Calculated properties

Formula, Space group, Theory, K_0 [GPa]
Zn3HgS2Se2, "R3m, rhombohedral", MACE-MPA-0 (machine-learned potential), 54
Y2SrTe4, "P2/m, monoclinic", HSE06, 32
Ba3Sr3SnPb2Ge3, C2, r²SCAN, 33
HfNb2P, Cmcm, MACE-MPA-0 (machine-learned potential), 183